First-principles data

Al2Ga2BAs5 (R3m) was studied in DFT-PBEsol, where its formation energy per atom equals -0.2 eV/atom.

calcium hafnate (R-3) was studied in DFT (LDA) (remark: doubtful: it includes the strain energy of another functional's geometry), where its formation energy per atom equals -3.7 eV/atom. As measured, CaHfO3 (Pnma) has a formation enthalpy of -3.687 eV/atom (298 K).

Within rev-vdW-DF2, Ga5InTe3Se3 (Cm) is found to have a formation energy per atom of -0.4 eV/atom.

Within PET-OMat-S (machine-learned potential), Al8AgNi6Rh (Cmmm) is found to have a formation energy per atom of -0.6 eV/atom.